DFT results

Within r2SCAN meta-GGA, HfVTe [P4/nmm] is found to have an enthalpy of formation of -0.45 eV/atom.
LuGa(BO3)2 [R-3, #148] was studied in r²SCANh, where its high-frequency dielectric constant ε_∞ equals 3.26, its lowest zone-center optical phonon frequency equals 136 1/cm and its highest optical phonon frequency for q → 0 including the nonanalytic term equals 1416 1/cm.